Computed values

When Na diffusion via vacancies in NiAl (nickel monoaluminide) (Pm-3m, No. 221) (substituting for Al, as a complex with a vacant Al site) is calculated with RPBE on r2SCAN geometries (remark: the same calculation in r2SCAN missed its lab check; an upper bound), the E<sub>a</sub> for diffusion at constant c<sub>v</sub> is 1.62 eV.
We ran optB86b-vdW on r2SCAN geometries on Fe diffusion via vacancies in RuAl (ruthenium aluminide) (Pm-3m, No. 221) (substituting for Al, as a complex with a vacant Al site) (remark: the same calculation in r2SCAN missed its lab check; the vacancy wasn't relaxed in its final electronic state) and found that its E<sub>a</sub> for diffusion at constant c<sub>v</sub> is 3.79 eV.